Computed values

Formula & Space group & Case & Theory & Remark & Result \\
\hline
SrPdIn$_4$ & Cmcm & - & HSE06 hybrid DFT & - & formation energy per atom -0.56 eV per atom \\
magnesium boron nitride(110) & P4/mmm & 8.7 Å thick layer & HSE12s & doubtful: it includes the strain energy of another functional's geometry & surface formation energy 0.79 J/m^2 \\
ordered CdS$_{0.2}$Se$_{0.8}$(100) & I-4m2 & 4.3 Å thick layer & DFT (PBEsol) & - & surface formation energy 0.30 J/m^2 \\
Mg$_2$CdZn$_2$Se$_5$(11-20) & R3m & 4.1 Å thick layer & HISS & - & electron affinity 3.11 eV \\
Pd$_6$TeS$_5$ & R32 & - & HSE06 hybrid DFT & - & V/N 17.1 Å³/atom \\
RuRh4Al5 & P4/mmm & (110) surface, 6.3 Å film & r²SCAN+SOC & doubtful: it includes the strain energy of another functional's geometry & surface formation energy 2.23 J/m^2 \\
ordered Mg$_{0.875}$Zn$_{0.125}$ & P-6m2 & neutral Zn-on-Mg antisite (Zn$_\text{Mg}$) (site 1 of 3), 48 atoms per supercell & DFT-LDA & doubtful & DOS within ~0.4 eV of E$_F$ 0.330 states/eV per atom \\
Ba$_5$Sr$_2$Ca$_5$ & C2/m & La at the Sr position (La$_\text{Sr}$), 1 in every 6 substituted & AM05 & - & DOS within ~0.4 eV of E$_F$ 1.273 states/eV per atom \\
ScHfIrCo & F-43m & (110) surface, 9.0 Å film & r2SCAN meta-GGA & - & net magnetization 0.16 μB/atom \\
TiNbCo$_4$ & C2/m & neutral N at an interstitial site (N$_\text{i}$), 36-atom supercell, referenced to the pure elements & SOGGA & doubtful: it includes the strain energy of another functional's geometry & E$_{form}$ -0.70 eV \\
WAlO$_4$ & C2/m & Au at the W position (Au$_\text{W}$), 1 in every 6 substituted & r2SCAN meta-GGA & - & net spin magnetization integrated over the cell 1 μB; largest local magnetic moment (spin contribution) 0.527 μB \\
InGa$_2$AsSb$_2$(010) & Cm & 8.6 Å thick layer & HSEsol & - & electron affinity 3.69 eV \\